Calculations on Ba3Hf2PbO9 (P-3m1) with r2SCAN yield a volume of 14.9 A^3/atom.